crystal & system & functional & remark & isotropic ²⁹Si hyperfine coupling a [MHz] & axial ²⁹Si hyperfine coupling b (A∥ = a + 2b) [MHz] \\
\hline
silicon & Au$_\text{i}$ center, charge 0, spin 1/2, about Td symmetry, nucleus: Si with 4 Si at 2.34 to 2.44 Å and 1 Au at 2.49 Å, 2.49 Å from the atom with the most spin, mean of 4 alike & HSE & this charge is never the stable one; probably depends on the cell's size; the isotropic part lacks core polarization & -49.4 & 0.81 \\
4H-silicon carbide & V$_\text{Si}$ center, 4H polytype, charge -1, spin 3/2, on the hexagonal site of Si, about C3v symmetry, nucleus: Si with 4 C at 1.84 to 1.90 Å, 1.84 Å from the atom with the most spin, mean of 3 alike & DD-PBE0 on HSE06 geometries & the isotropic part lacks core polarization & 7.33 & -0.15 \\